C vacancy near the interface of SiO2 on 4H-SiC(11-20), 5.3 Å into the 4H-SiC from interface 2, at a site bonded to 4 Si | TASK (remark: one site in one model; shallow levels aren't counted) | favoured charge state with the Fermi energy at the 4H-SiC VBM: 2 e | equilibrium defect charge with E_F aligned to the bottom of the conduction band of 4H-SiC: -2 e
a Si dangling bond (backed by three C) with N in place of the Si near the interface of Al2O3 on 4H-SiC(0001), 0.9 Å into the 4H-SiC from interface 1, the Si face, (0001), of 4H-SiC against Al2O3 | TASK (remark: one site in one model; shallow levels aren't counted) | favoured charge state with the Fermi energy at the 4H-SiC VBM: 1 e | equilibrium defect charge with E_F aligned to the bottom of the conduction band of 4H-SiC: -2 e